Simulation summary

Formula, Case, Method, Remark, NQCC C_Q for ¹⁷O [MHz], Quadrupolar asymmetry parameter η_Q
amorphous InGaZnO4 with a low mass density of 5.53 g cm⁻³, "O atom (bonded to 1 In, 2 Ga and 1 Zn; 3.07 Å from the defect) at interstitial H (charge +1; as a hydroxyl; nearest metals Zn at 2.4 Å, Ga at 2.6 Å, Ga at 2.6 Å, In at 3.1 Å and Zn at 3.2 Å)", r2SCAN, such values missed their lab check; a learned potential made the glass, -2.91, 0.37